Calculated properties

HSE gives a F dopant on an O site complexed with an Y dopant on a Hf site in monoclinic HfO₂ (remark: shallow levels aren't counted) a most positive stable charge state of 1 e and a min. stable charge state of -1 e.
r2SCAN with HSE06 band edges predicts that a Li dopant on a Ca site in trigonal CaMg₂As₂ [P-3m1] (optimal growth conditions for forming the defect) has a midgap formation energy of 0.20 eV.
r²SCAN predicts that the NiAs-type MoN (10-10) surface [P6₃/mmc] (N-terminated, with 2 Mo beneath) has a mean of the two principal surface stresses (tension positive) of -2.4 N/m.
DD-RSH-CAM gives Si on V's site in V2O5 [Pnma] (site 4c at 0.07 0.25 0.11) a (2+/3+) level relative to the valence band maximum of 0.01 eV, a (2+/3+) level's depth below the conduction band minimum of 4.92 eV, a (−/0) level relative to the valence band maximum of 3.23 eV and a (−/0) level's depth below the conduction band minimum of 1.70 eV.
r²SCAN gives the (001) surface of BaSrAg3 [Cmcm] (ending in BaSrAg3 over BaSrAg3) a work function Φ of 2.83 eV.
HSE predicts that the tetragonal ordered MgSn₀.₅Si₀.₅As₂ (001) surface [I-4] (terminated by half a layer of As, with MgSi beneath, from the bulk band edges) has an IP of 5.80 eV.
r2SCAN+rVV10 predicts that orthorhombic Sr₃Ir [Cmcm] has a total DOS at the Fermi energy calculated with SOC of 0.60 per eV per atom.
r2SCAN with HSE06 band edges gives a C dopant on an O site in monoclinic Sr₃W₂O₉ [C2/c] (8f (0.24, 0.43, 0.26), growth conditions giving the lowest defect formation energy) a formation energy (charge +4, Fermi level at VBM) of -6.77 eV, a formation energy (charge +3, Fermi level at VBM) of -3.62 eV, a formation energy (charge +2, Fermi level at VBM) of -1.64 eV, a formation energy (charge +1, Fermi level at VBM) of 1.09 eV, a formation energy (charge -1, Fermi level at VBM) of 7.17 eV and a formation energy (charge -2, Fermi level at VBM) of 9.95 eV.
r²SCAN gives the rhombohedral PbPtF₆ (10-10) surface [R-3m] (F-terminated, with 2 F and PbPt beneath) a shift of the outer F atoms toward the vacuum, relative to the slab midplane of -0.04 Å.
r²SCAN predicts that a self-trapped hole (STH) in Ruddlesden-Popper SrLa₂Al₂O₇ [I4/mmm] has an energy gain upon self-trapping of 0.51 eV, a level position above the VBM of 1.64 eV and a strain energy of the distorted lattice of 1.13 eV.
r²SCAN predicts that a (10-10) slab of hexagonal Rb₂Mo₃O₉(SeO₃) [P6₃] (terminated by O (out of MoO₄), with half a layer of Se, O, MoO₃ (out of MoO₄) and MoO₂ beneath) has a mean of the two principal surface stresses (tension positive) of 0.6 N/m.
r2SCAN+U gives the triclinic Cs₂Ni(NO₃)₄ (010) surface [P-1] (terminated by O (out of 3 O), with N, 2 O (out of 3 O) and O beneath, from the bulk band edges) an IP of 6.84 eV.